DFT results

| crystal | space group | method | average volume per atom [Å3/atom] |
|---|---|---|---|
| TiHf$_{4}$N$_{5}$ | R$\bar{3}$m, no. 166 | DFT (r2SCAN) | 11 |